Computed values

Au₃GaSb₂ [I4/mmm, no. 139]
functional: hybrid DFT (HSE06)
density of states within about 0.2 eV of the Fermi level: 0.278 states/eV per atom

NaZr₂SbTe₂ [R3̄m, no. 166]
functional: BEEF-vdW
density of states within about 0.2 eV of the Fermi level: 0.395 states/eV per atom

W₄C₃ [Cmmm, no. 65]
functional: vdW-DF-cx
density of states within about 0.2 eV of the Fermi level: 0.362 states/eV per atom

CaY₃ [P6̄m2, no. 187]
functional: DFT (r2SCAN)
density of states within about 0.2 eV of the Fermi level: 1.697 states/eV per atom
mean Fermi velocity: 1.347 10⁵ m/s
Drude plasma energy (mean over directions): 1.533 eV
Drude plasma energy (in the basal plane): 1.761 eV
Drude plasma energy (along c): 0.924 eV
resistivity times mean free path, ρλ (mean over directions): 37.94 10⁻¹⁶ Ω m²

Rh₃CuAl₂ [P4/mmm, no. 123]
functional: DFT (r2SCAN)
density of states within about 0.2 eV of the Fermi level: 0.457 states/eV per atom
Drude plasma energy (mean over directions): 5.117 eV
Drude plasma energy (in the basal plane): 5.475 eV
Drude plasma energy (along c): 4.311 eV
resistivity times mean free path, ρλ (mean over directions): 11.00 10⁻¹⁶ Ω m²
resistivity times mean free path, ρλ (in the basal plane): 9.408 10⁻¹⁶ Ω m²

InScB₂Sb₄ [I4̄2m, no. 121]
functional: BEEF-vdW
density of states within about 0.2 eV of the Fermi level: 0.185 states/eV per atom

ordered In₀.₂Ga₀.₈As₀.₆Sb₀.₄ [R3m, no. 160]
functional: DFT (LDA)
density of states within about 0.2 eV of the Fermi level: 0.033 states/eV per atom

Sc₄PdNi₂Cu [R3̄m, no. 166], +1% biaxial strain in the (10-10) plane
functional: optB86b-vdW
density of states within about 0.2 eV of the Fermi level: 0.687 states/eV per atom

Ti₆O [P3̄1m, no. 162], -1% biaxial strain in the (11-20) plane
functional: DFT (r2SCAN)
density of states within about 0.2 eV of the Fermi level: 0.674 states/eV per atom
energy relative to the unstrained cell: 2.328 meV/atom
mean in-plane stress, positive in tension: -2.547 GPa

molybdenum diphosphide [Cmc2₁, no. 36], +2% biaxial strain in the (100) plane
functional: DFT (r2SCAN)
density of states within about 0.2 eV of the Fermi level: 0.151 states/eV per atom
energy relative to the unstrained cell: 14.35 meV/atom
mean in-plane stress, positive in tension: 7.538 GPa

HfZrMoN₂ [R3m, no. 160]
functional: HSEsol
density of states within about 0.2 eV of the Fermi level: 0.342 states/eV per atom

Hf₂CS [R3̄m, no. 166]
functional: OFR2
density of states within about 0.2 eV of the Fermi level: 0.309 states/eV per atom
mean Fermi velocity: 4.058 10⁵ m/s